Computed values

Within WC, LaCr2SiGeC (P4mm) is found to have a net moment of 0.38 μB/atom.
RuInO<sub>4</sub> (#14) (+1.5% (001) biaxial strain) was studied in r²SCAN, where its net moment equals 0.49 μB/atom.
When Ni (Fm-3m) is measured, the saturation moment per atom is 0.6 μB (bulk value). Within HSE06, Ni (#223) is found to have a net moment of 1.00 μB/atom.
GdPd<sub>2</sub>Si<sub>2</sub> (#139) was studied in PBEsol+U, where its net moment equals 1.43 μB/atom.
Within r²SCAN, MnCo<sub>3</sub>Al<sub>2</sub> (#164) is found to have a net moment of 0.74 μB/atom.
BiCrCl<sub>6</sub> (#5) (120° spiral magnetic order) was studied in r2SCAN+rVV10, where its net moment equals 0.00 μB/atom.
Fe3In (Fm-3m) was studied in WC, where its net moment equals 1.68 μB/atom.
Within HSE06, MnS<sub>5</sub>F (#5) is found to have a net moment of 0.53 μB/atom.
HfCr2In (P4/mmm) was studied in AM05 (remark: not the ground state), where its net moment equals 1.13 μB/atom.
Within r2SCAN+rVV10, eriochalcite (H<sub>4</sub>CuO<sub>2</sub>Cl<sub>2</sub>) is found to have a net moment of 0.11 μB/atom.
Ti2Ir2CoCuAl2 (P-4m2) (spins up-up-down) was studied in PBEsol, where its net moment equals 0.05 μB/atom.
CrAl<sub>3</sub> (#139) was studied in mBEEF, where its net moment equals 0.00 μB/atom.
In experiments on Mn3Ga (cubic D0_3, Fm-3m), the saturation moment per atom is 0.133 μB (film, 300 K, on V-buffered MgO, possible atomic disorder). cubic Mn<sub>3</sub>Ga (#225) was studied in PBEsol, where its net moment equals 0.01 μB/atom.
Co<sub>2</sub>AsO<sub>6</sub> (#162) was studied in PBEsol, where its net moment equals 0.12 μB/atom.
Within r²SCAN, SrFeCr<sub>2</sub>O<sub>8</sub> (#164) (ε_[11-20] = -2%, uniaxial) is found to have a net moment of 0.33 μB/atom.
WCo3 (P-6m2) was studied in HSE12s, where its net moment equals 1.58 μB/atom.